Computed values

pristine (0001) facet of α-phase Al₂O₃, F atom (bonded to Si; one of 2 alike) of intact adsorbed SiF4, at a coverage of 0.73/nm²; r2SCAN ΔSCF on r2SCAN+rVV10 geometries (remark: its lab check passed, but had no case like this; partly dissociated, with a bond stretched by over 18%; a bond of the surface opens); EB(F 1s) (adsorbate-free surface E_vac = 0, calibrated to one experimental line) 692.24 eV